Relaxed structures from a DFT study of B on Si's site next to interstitial Si in Si (Fd-3m)

They can include metastable forms and reference structures, such as a clean host or a free molecule. Learned potentials proposed many of the starting structures, and made any amorphous part.

A periodic cell (BSi216, charge -1), relaxed in HSE06:
217
Lattice="16.3327 0 0 0 0 16.3327 0 -16.3327 0" pbc="T T T"
Si 11.637 -15.635 0.624
Si 14.31 -1.944 0.639
Si 6.129 -15.65 0.678
Si 3.439 -12.908 0.702
Si 8.863 -12.933 0.678
Si 14.289 -12.916 0.694
Si 0.692 -10.184 0.698
Si 6.144 -10.197 0.687
Si 11.579 -10.215 0.679
Si 3.405 -7.469 0.683
Si 8.858 -7.48 0.676
Si 14.295 -7.478 0.677
Si 6.124 -4.757 0.673
Si 0.68 -4.739 0.67
Si 11.585 -4.744 0.67
Si 3.389 -2.038 0.67
Si 8.858 -2.036 0.666
Si 0.768 -15.597 0.771
Si 10.247 -14.299 2.007
Si 7.502 -11.568 2.042
Si 4.767 -8.839 2.041
Si 10.215 -8.849 2.033
Si 2.036 -6.107 2.036
Si 7.484 -6.124 2.03
Si 12.935 -6.114 2.034
Si 4.758 -3.395 2.027
Si 10.211 -3.397 2.034
Si 15.651 -3.352 2.004
Si 7.493 -0.68 2.033
Si 12.924 -0.67 2.042
Si 4.787 -14.284 2.056
Si 15.665 -14.256 2.064
Si 2.051 -11.558 2.052
Si 12.944 -11.56 2.051
Si 15.657 -8.83 2.051
Si 2.09 -0.673 2.083
Si 3.433 -15.641 3.431
Si 8.866 -15.648 3.381
Si 14.3 -15.644 3.4
Si 0.692 -12.913 3.426
Si 6.144 -12.924 3.414
Si 11.579 -12.931 3.396
Si 3.41 -10.2 3.411
Si 8.859 -10.207 3.404
Si 14.301 -10.208 3.403
Si 0.686 -7.471 3.405
Si 6.128 -7.482 3.402
Si 11.576 -7.487 3.392
Si 3.404 -4.755 3.397
Si 8.845 -4.764 3.388
Si 14.299 -4.736 3.377
Si 0.686 -2.03 3.401
Si 6.122 -2.038 3.391
Si 11.567 -2.035 3.4
Si 12.932 -8.863 4.747
Si 10.203 -6.132 4.747
Si 7.476 -3.407 4.747
Si 2.049 -14.286 4.778
Si 7.503 -14.296 4.764
Si 12.935 -14.291 4.764
Si 4.767 -11.57 4.771
Si 10.215 -11.578 4.762
Si 15.657 -11.56 4.78
Si 2.04 -8.841 4.769
Si 7.487 -8.85 4.761
Si 4.761 -6.123 4.76
Si 15.65 -6.112 4.752
Si 2.042 -3.398 4.761
Si 12.928 -3.401 4.754
Si 4.777 -0.68 4.775
Si 10.202 -0.68 4.759
Si 15.654 -0.675 4.764
Si 0.681 -15.65 6.132
Si 11.567 -15.654 6.12
Si 6.123 -15.648 6.128
Si 3.405 -12.928 6.141
Si 8.858 -12.935 6.13
Si 14.295 -12.934 6.132
Si 0.686 -10.206 6.139
Si 6.128 -10.209 6.129
Si 11.576 -10.219 6.123
Si 3.403 -7.483 6.127
Si 8.847 -7.49 6.121
Si 14.298 -7.518 6.093
Si 0.682 -4.761 6.119
Si 6.12 -4.763 6.121
Si 11.565 -4.775 6.104
Si 3.399 -2.037 6.128
Si 8.829 -2.045 6.107
Si 14.29 -2.043 6.118
Si 12.918 -6.184 7.426
Si 4.751 -14.3 7.506
Si 10.217 -14.297 7.495
Si 15.652 -14.295 7.499
Si 2.037 -11.575 7.504
Si 7.484 -11.581 7.486
Si 12.935 -11.576 7.496
Si 4.761 -8.851 7.488
Si 10.203 -8.864 7.479
Si 15.65 -8.858 7.498
Si 2.036 -6.124 7.486
Si 7.479 -6.131 7.48
Si 4.755 -3.405 7.486
Si 10.187 -3.416 7.456
Si 15.646 -3.411 7.477
Si 2.036 -0.681 7.496
Si 7.466 -0.689 7.474
Si 12.922 -0.688 7.478
Si 8.824 -15.663 8.82
Si 14.285 -15.667 8.846
Si 8.845 -10.222 8.846
Si 0.682 -7.491 8.849
Si 6.12 -7.49 8.847
Si 11.565 -7.507 8.835
Si 14.291 -4.854 8.757
Si 8.837 -4.771 8.84
Si 11.548 -2.067 8.809
Si 0.663 -2.041 8.849
Si 6.108 -2.041 8.85
Si 3.369 -15.645 8.88
Si 0.68 -12.94 8.871
Si 6.124 -12.938 8.854
Si 11.585 -12.941 8.866
Si 3.404 -10.213 8.855
Si 14.299 -10.233 8.875
Si 3.392 -4.761 8.85
Si 12.881 -3.551 10.06
Si 7.489 -14.301 10.209
Si 12.956 -14.299 10.235
Si 4.758 -11.583 10.216
Si 10.211 -11.577 10.213
Si 7.476 -8.864 10.204
Si 12.928 -8.857 10.21
Si 2.042 -8.85 10.212
Si 10.187 -6.155 10.195
Si 4.755 -6.125 10.206
Si 15.646 -6.134 10.199
Si 2.028 -3.398 10.212
Si 7.473 -3.407 10.203
Si 4.745 -0.679 10.217
Si 10.175 -0.698 10.161
Si 15.609 -0.708 10.222
Si 1.975 -14.32 10.271
Si 15.651 -11.607 10.258
Si 14.205 -2.222 11.389
Si 11.513 -15.659 11.5
Si 11.548 -4.801 11.544
Si 6.119 -15.655 11.571
Si 3.389 -12.941 11.572
Si 8.858 -12.945 11.575
Si 0.687 -10.209 11.58
Si 6.122 -10.22 11.573
Si 11.567 -10.211 11.575
Si 3.4 -7.482 11.574
Si 8.829 -7.504 11.566
Si 14.29 -7.492 11.568
Si 0.663 -4.762 11.57
Si 6.108 -4.761 11.57
Si 8.84 -2.05 11.561
Si 3.374 -2.027 11.584
Si 0.535 -15.66 11.687
Si 14.31 -12.972 11.666
Si 12.674 -0.985 12.626
Si 4.759 -14.292 12.934
Si 10.23 -14.301 12.938
Si 7.493 -11.578 12.931
Si 12.924 -11.569 12.941
Si 2.09 -11.527 12.937
Si 10.202 -8.851 12.93
Si 4.777 -8.835 12.93
Si 15.654 -8.846 12.936
Si 2.036 -6.114 12.929
Si 7.466 -6.137 12.922
Si 12.922 -6.132 12.923
Si 4.745 -3.394 12.931
Si 10.175 -3.45 12.912
Si 15.609 -3.389 12.903
Si 2 -0.667 12.943
Si 7.485 -0.684 12.927
Si 15.649 -14.222 13.198
Si 14.754 -0.284 13.327
Si 3.395 -15.65 14.293
Si 8.854 -15.658 14.285
Si 11.637 -12.986 14.308
Si 6.129 -12.933 14.293
Si 0.768 -12.839 14.347
Si 3.433 -10.18 14.303
Si 8.866 -10.23 14.296
Si 14.3 -10.211 14.299
Si 0.681 -7.478 14.293
Si 6.122 -7.482 14.295
Si 11.567 -7.491 14.289
Si 8.824 -4.791 14.28
Si 14.285 -4.765 14.276
Si 3.368 -4.731 14.299
Si 11.512 -2.11 14.284
Si 6.119 -2.039 14.289
Si 0.535 -1.923 14.282
B 14.652 -15.253 14.69
Si 13.111 -14.349 15.594
Si 10.247 -11.603 15.644
Si 7.503 -8.847 15.647
Si 4.751 -6.105 15.643
Si 10.217 -6.115 15.647
Si 15.652 -6.112 15.648
Si 7.489 -3.401 15.642
Si 12.956 -3.376 15.644
Si 1.974 -3.339 15.623
Si 10.23 -0.673 15.642
Si 2.086 -14.261 15.682
Si 7.496 -14.293 15.65
Si 4.787 -11.554 15.659
Si 15.665 -11.546 15.687
Si 2.049 -8.833 15.657
Si 12.935 -8.847 15.652
Si 4.759 -0.676 15.652
Si 15.649 -0.412 15.721

A periodic cell (BSi216, charge +1), relaxed in HSE06:
217
Lattice="16.3327 0 0 0 0 16.3327 0 -16.3327 0" pbc="T T T"
Si 0.682 -15.653 0.678
Si 11.588 -15.651 0.661
Si 6.117 -15.65 0.672
Si 3.405 -12.923 0.686
Si 8.851 -12.93 0.679
Si 14.295 -12.934 0.672
Si 0.679 -10.227 0.662
Si 6.128 -10.206 0.682
Si 11.571 -10.209 0.679
Si 3.401 -7.487 0.685
Si 8.848 -7.486 0.681
Si 14.291 -7.49 0.679
Si 0.678 -4.756 0.672
Si 6.125 -4.764 0.683
Si 11.568 -4.767 0.682
Si 3.401 -2.039 0.683
Si 8.849 -2.04 0.685
Si 14.284 -2.044 0.686
Si 4.764 -14.289 2.04
Si 10.219 -14.293 2.03
Si 15.653 -14.292 2.038
Si 2.041 -11.566 2.041
Si 7.489 -11.569 2.041
Si 12.933 -11.572 2.036
Si 15.654 -8.858 2.03
Si 4.765 -8.846 2.042
Si 10.209 -8.848 2.04
Si 2.04 -6.12 2.038
Si 7.487 -6.125 2.042
Si 12.93 -6.128 2.041
Si 4.763 -3.402 2.042
Si 10.207 -3.404 2.042
Si 15.65 -3.403 2.04
Si 2.04 -0.679 2.042
Si 7.482 -0.679 2.038
Si 12.927 -0.68 2.041
Si 3.403 -15.65 3.4
Si 8.852 -15.65 3.397
Si 14.29 -15.651 3.398
Si 0.679 -12.928 3.398
Si 6.126 -12.929 3.401
Si 11.57 -12.93 3.398
Si 3.401 -10.203 3.401
Si 8.848 -10.207 3.402
Si 14.291 -10.209 3.398
Si 0.679 -7.491 3.397
Si 6.125 -7.485 3.403
Si 11.568 -7.486 3.402
Si 3.401 -4.764 3.403
Si 8.846 -4.764 3.403
Si 14.29 -4.764 3.401
Si 0.679 -2.042 3.4
Si 6.125 -2.04 3.403
Si 11.564 -2.04 3.401
Si 2.043 -14.287 4.757
Si 7.487 -14.289 4.762
Si 12.93 -14.291 4.761
Si 4.765 -11.561 4.757
Si 10.209 -11.569 4.76
Si 15.652 -11.568 4.761
Si 2.04 -8.85 4.768
Si 7.487 -8.846 4.763
Si 12.93 -8.848 4.76
Si 4.763 -6.125 4.763
Si 10.207 -6.125 4.763
Si 15.65 -6.126 4.762
Si 2.037 -3.402 4.762
Si 7.486 -3.402 4.763
Si 12.923 -3.404 4.757
Si 4.764 -0.676 4.762
Si 10.211 -0.679 4.768
Si 15.648 -0.682 4.757
Si 6.123 -15.652 6.126
Si 0.676 -15.648 6.11
Si 11.578 -15.65 6.133
Si 3.398 -12.917 6.114
Si 8.848 -12.929 6.124
Si 14.285 -12.923 6.118
Si 0.678 -10.217 6.133
Si 6.125 -10.205 6.124
Si 11.567 -10.206 6.121
Si 3.401 -7.485 6.124
Si 8.846 -7.485 6.124
Si 14.29 -7.487 6.124
Si 0.681 -4.762 6.126
Si 6.126 -4.765 6.123
Si 11.566 -4.764 6.124
Si 3.408 -2.047 6.117
Si 8.846 -2.04 6.124
Si 14.278 -2.037 6.114
Si 10.209 -14.289 7.485
Si 15.649 -14.287 7.471
Si 4.779 -14.248 7.47
Si 2.045 -11.579 7.5
Si 7.492 -11.561 7.484
Si 12.927 -11.566 7.484
Si 4.763 -8.846 7.486
Si 10.207 -8.846 7.484
Si 15.65 -8.848 7.485
Si 2.037 -6.127 7.486
Si 7.486 -6.125 7.486
Si 12.923 -6.131 7.484
Si 4.765 -3.404 7.484
Si 10.207 -3.402 7.486
Si 15.609 -3.418 7.471
Si 2.039 -0.678 7.464
Si 7.488 -0.676 7.486
Si 12.94 -0.684 7.5
Si 8.85 -15.65 8.846
Si 11.564 -12.923 8.844
Si 3.401 -10.205 8.849
Si 8.849 -10.203 8.848
Si 14.284 -10.203 8.844
Si 0.679 -7.489 8.846
Si 6.125 -7.485 8.848
Si 11.564 -7.487 8.848
Si 3.408 -4.772 8.842
Si 8.846 -4.764 8.848
Si 6.133 -2.047 8.842
Si 11.567 -2.039 8.849
Si 3.399 -15.614 8.851
Si 14.293 -15.621 8.853
Si 0.65 -12.932 8.853
Si 6.136 -12.917 8.852
Si 14.278 -4.775 8.852
Si 0.643 -2.037 8.851
Si 7.492 -14.287 10.206
Si 12.923 -14.277 10.21
Si 4.749 -11.579 10.204
Si 10.208 -11.566 10.209
Si 15.638 -11.561 10.21
Si 2.04 -8.846 10.21
Si 7.482 -8.85 10.21
Si 12.927 -8.847 10.209
Si 4.764 -6.127 10.212
Si 10.211 -6.12 10.21
Si 15.648 -6.131 10.206
Si 2.039 -3.424 10.21
Si 7.488 -3.402 10.212
Si 12.94 -3.388 10.204
Si 4.785 -0.678 10.21
Si 10.208 -0.679 10.21
Si 1.926 -14.277 10.323
Si 15.639 -0.565 10.323
Si 1.812 -0.45 10.438
Si 11.572 -15.653 11.568
B 0.65 -15.621 11.599
Si 6.139 -15.648 11.573
Si 14.335 -12.974 11.568
Si 3.397 -12.932 11.6
Si 8.851 -12.928 11.57
Si 0.682 -10.211 11.568
Si 6.117 -10.217 11.571
Si 11.588 -10.227 11.57
Si 3.403 -7.488 11.571
Si 8.852 -7.491 11.571
Si 14.29 -7.49 11.57
Si 0.676 -4.778 11.573
Si 6.123 -4.762 11.569
Si 11.578 -4.756 11.571
Si 3.398 -2.037 11.606
Si 8.85 -2.042 11.571
Si 14.293 -2.035 11.6
Si 15.774 -14.413 12.808
Si 4.778 -14.287 12.933
Si 10.212 -14.292 12.929
Si 2.039 -11.561 12.944
Si 7.489 -11.568 12.93
Si 12.96 -11.599 12.927
Si 10.219 -8.858 12.928
Si 15.653 -8.851 12.929
Si 4.764 -8.848 12.932
Si 2.043 -6.131 12.934
Si 7.487 -6.126 12.932
Si 12.93 -6.127 12.93
Si 10.209 -3.403 12.932
Si 15.649 -3.417 12.933
Si 7.492 -0.682 12.934
Si 12.923 -0.678 12.944
Si 1.926 -0.565 12.943
Si 4.779 -3.418 12.973
Si 14.335 -15.653 14.247
Si 0.681 -12.974 14.247
Si 8.851 -15.651 14.292
Si 3.397 -15.621 14.289
Si 6.132 -12.923 14.298
Si 11.577 -12.934 14.287
Si 3.405 -10.203 14.298
Si 8.851 -10.209 14.291
Si 14.295 -10.216 14.287
Si 0.679 -7.49 14.293
Si 6.126 -7.487 14.292
Si 11.57 -7.49 14.291
Si 3.398 -4.775 14.304
Si 8.848 -4.764 14.292
Si 14.285 -4.771 14.298
Si 0.65 -2.035 14.289
Si 6.136 -2.037 14.304
Si 11.564 -2.044 14.298
Si 12.96 -14.294 15.622
Si 10.214 -11.572 15.649
Si 15.655 -11.599 15.622
Si 12.933 -8.852 15.649
Si 2.045 -3.388 15.642
Si 4.749 -0.684 15.642
Si 2.039 -14.277 15.659
Si 7.489 -14.291 15.653
Si 4.766 -11.566 15.655
Si 2.041 -8.847 15.655
Si 7.489 -8.848 15.652
Si 4.765 -6.131 15.66
Si 10.209 -6.128 15.652
Si 15.652 -6.127 15.653
Si 7.492 -3.404 15.66
Si 12.927 -3.404 15.655
Si 10.208 -0.68 15.655
Si 15.638 -0.678 15.659

A periodic cell (BSi216, charge +1), relaxed in HSE06:
217
Lattice="16.3327 0 0 0 0 16.3327 0 -16.3327 0" pbc="T T T"
Si 11.611 -15.652 0.638
Si 14.29 -12.973 0.638
Si 0.673 -15.62 0.679
Si 6.127 -15.65 0.683
Si 3.408 -12.922 0.688
Si 8.854 -12.933 0.678
Si 0.682 -10.202 0.689
Si 6.128 -10.208 0.681
Si 11.571 -10.215 0.678
Si 3.402 -7.486 0.682
Si 8.847 -7.489 0.681
Si 14.288 -7.489 0.683
Si 0.674 -4.774 0.694
Si 6.125 -4.764 0.682
Si 11.561 -4.77 0.688
Si 3.412 -2.036 0.694
Si 8.84 -2.043 0.689
Si 14.259 -2.034 0.679
Si 4.765 -14.29 2.043
Si 10.237 -14.293 2.012
Si 15.648 -14.276 2.05
Si 2.042 -11.565 2.046
Si 7.49 -11.571 2.039
Si 12.932 -11.598 2.012
Si 10.21 -8.851 2.039
Si 4.766 -8.847 2.042
Si 15.65 -8.846 2.046
Si 2.042 -6.13 2.05
Si 7.485 -6.127 2.042
Si 12.929 -6.127 2.043
Si 10.203 -3.403 2.046
Si 15.654 -3.387 2.033
Si 2.026 -0.683 2.032
Si 7.484 -0.679 2.046
Si 12.914 -0.677 2.05
Si 4.768 -3.403 2.05
Si 14.291 -15.652 3.401
Si 3.393 -15.649 3.395
Si 8.864 -15.65 3.385
Si 0.682 -12.922 3.409
Si 6.128 -12.929 3.402
Si 11.571 -12.933 3.395
Si 3.405 -10.205 3.405
Si 8.847 -10.208 3.402
Si 14.288 -10.226 3.385
Si 0.677 -7.487 3.408
Si 6.124 -7.486 3.404
Si 11.568 -7.489 3.402
Si 3.402 -4.763 3.406
Si 8.844 -4.766 3.405
Si 14.287 -4.755 3.395
Si 0.677 -2.038 3.406
Si 6.125 -2.039 3.408
Si 11.56 -2.043 3.409
Si 2.041 -14.288 4.763
Si 7.496 -14.292 4.753
Si 12.929 -14.291 4.761
Si 4.766 -11.568 4.764
Si 10.21 -11.571 4.759
Si 15.65 -11.565 4.765
Si 12.93 -8.857 4.753
Si 2.041 -8.845 4.766
Si 7.486 -8.847 4.763
Si 4.763 -6.125 4.766
Si 10.207 -6.127 4.764
Si 15.649 -6.12 4.762
Si 2.04 -3.401 4.766
Si 7.483 -3.403 4.766
Si 12.927 -3.402 4.763
Si 4.758 -0.678 4.761
Si 10.203 -0.679 4.765
Si 15.649 -0.678 4.765
Si 0.679 -15.649 6.123
Si 6.128 -15.649 6.12
Si 11.566 -15.65 6.122
Si 3.402 -12.928 6.124
Si 8.847 -12.929 6.121
Si 14.288 -12.928 6.122
Si 0.677 -10.202 6.124
Si 6.124 -10.206 6.125
Si 11.568 -10.208 6.121
Si 3.401 -7.484 6.126
Si 8.845 -7.486 6.125
Si 14.288 -7.49 6.12
Si 0.678 -4.763 6.126
Si 6.123 -4.763 6.126
Si 11.567 -4.764 6.124
Si 3.401 -2.039 6.126
Si 8.841 -2.039 6.124
Si 14.288 -2.041 6.123
Si 4.764 -14.288 7.485
Si 10.206 -14.29 7.484
Si 15.653 -14.286 7.48
Si 2.042 -11.56 7.481
Si 7.485 -11.568 7.483
Si 12.929 -11.567 7.484
Si 4.763 -8.845 7.486
Si 10.207 -8.847 7.483
Si 15.649 -8.849 7.491
Si 2.039 -6.124 7.487
Si 7.483 -6.125 7.486
Si 12.927 -6.125 7.485
Si 4.762 -3.401 7.486
Si 10.199 -3.403 7.481
Si 15.646 -3.401 7.485
Si 2.04 -0.675 7.485
Si 7.487 -0.678 7.491
Si 12.924 -0.681 7.48
Si 3.4 -15.651 8.849
Si 14.285 -15.647 8.833
Si 0.674 -12.916 8.837
Si 6.125 -12.928 8.847
Si 11.561 -12.922 8.841
Si 3.402 -10.204 8.847
Si 8.844 -10.205 8.844
Si 0.678 -7.484 8.848
Si 6.123 -7.484 8.847
Si 11.567 -7.486 8.847
Si 3.403 -4.764 8.846
Si 8.843 -4.763 8.847
Si 14.29 -4.761 8.849
Si 0.684 -2.046 8.84
Si 6.123 -2.039 8.848
Si 11.555 -2.036 8.837
Si 8.854 -15.649 8.856
Si 14.287 -10.216 8.856
Si 7.486 -14.288 10.208
Si 12.925 -14.287 10.194
Si 2.055 -14.247 10.194
Si 4.768 -11.56 10.207
Si 10.203 -11.565 10.207
Si 15.654 -11.578 10.224
Si 2.04 -8.845 10.209
Si 7.483 -8.845 10.208
Si 12.927 -8.847 10.208
Si 4.762 -6.124 10.21
Si 10.199 -6.13 10.207
Si 15.646 -6.126 10.209
Si 2.042 -3.403 10.207
Si 7.483 -3.401 10.209
Si 12.885 -3.417 10.194
Si 4.764 -0.675 10.209
Si 10.216 -0.683 10.223
Si 15.648 -0.677 10.187
Si 0.675 -15.614 11.574
Si 6.126 -15.649 11.57
Si 11.57 -15.62 11.576
Si 3.412 -12.916 11.575
Si 8.84 -12.922 11.567
Si 14.259 -12.931 11.576
Si 0.677 -10.205 11.572
Si 6.125 -10.202 11.572
Si 11.56 -10.202 11.567
Si 3.401 -7.484 11.571
Si 8.841 -7.487 11.572
Si 14.288 -7.488 11.57
Si 0.684 -4.771 11.565
Si 6.123 -4.763 11.571
Si 11.555 -4.774 11.575
Si 3.409 -2.046 11.565
Si 8.843 -2.038 11.572
Si 14.252 -2.037 11.574
Si 4.769 -14.286 12.929
Si 10.199 -14.276 12.934
Si 2.025 -11.578 12.927
Si 7.485 -11.565 12.932
Si 12.914 -11.561 12.934
Si 4.758 -8.849 12.933
Si 10.203 -8.846 12.932
Si 15.649 -8.846 12.933
Si 2.04 -6.126 12.935
Si 7.487 -6.12 12.933
Si 12.924 -6.13 12.929
Si 4.764 -3.401 12.935
Si 10.216 -3.387 12.927
Si 15.648 -3.423 12.933
Si 2.062 -0.677 12.934
Si 7.484 -0.678 12.933
Si 15.535 -14.277 13.046
Si 12.915 -0.564 13.046
Si 15.42 -0.45 13.161
Si 8.848 -15.652 14.291
Si 3.416 -15.647 14.296
B 14.259 -15.621 14.323
Si 11.611 -12.973 14.291
Si 0.673 -12.931 14.323
Si 6.127 -12.927 14.294
Si 3.393 -10.216 14.294
Si 8.864 -10.226 14.293
Si 14.291 -10.21 14.291
Si 0.679 -7.488 14.294
Si 6.128 -7.49 14.294
Si 11.566 -7.489 14.294
Si 3.4 -4.761 14.292
Si 8.854 -4.755 14.294
Si 14.285 -4.777 14.296
Si 0.675 -2.036 14.33
Si 6.126 -2.041 14.294
Si 11.57 -2.035 14.323
Si 13.051 -14.412 15.531
Si 10.237 -11.598 15.65
Si 2.055 -14.286 15.657
Si 7.488 -14.291 15.653
Si 4.765 -11.567 15.653
Si 15.648 -11.561 15.667
Si 7.496 -8.857 15.651
Si 2.041 -8.847 15.655
Si 12.929 -8.85 15.653
Si 4.764 -6.125 15.655
Si 10.206 -6.126 15.653
Si 15.652 -6.13 15.657
Si 2.055 -3.417 15.696
Si 7.486 -3.402 15.655
Si 12.925 -3.416 15.657
Si 4.769 -0.681 15.657
Si 10.199 -0.677 15.667
Si 15.535 -0.564 15.667
